DFT results

Within r²SCAN, ErGeRh (Pnma) is found to have a cell volume per atom of 18.2 Å^3/atom.
Within r²SCAN, PdSe₄SnTl₂ (I4/mcm) is found to have a cell volume per atom of 28.0 Å^3/atom.
F₈K₃Np (I4/mmm) was studied in r²SCAN, where its cell volume per atom equals 16.9 Å^3/atom.
Within r²SCAN+U, MnNbBO5 (C2/c) is found to have a cell volume per atom of 10.6 Å^3/atom.
Ca2ScInSe5 (P-3m1) was studied in r²SCAN, where its cell volume per atom equals 27.3 Å^3/atom.
Co3Cr5O12 (R3) was studied in GGA-PBE, where its cell volume per atom equals 9.4 Å^3/atom.
Within r²SCAN, BaNaO₆ReTa (F4̄3m) is found to have a cell volume per atom of 12.8 Å^3/atom.
Within r²SCAN+rVV10, Cl₅N₃RbRe (P1̄) is found to have a cell volume per atom of 23.1 Å^3/atom.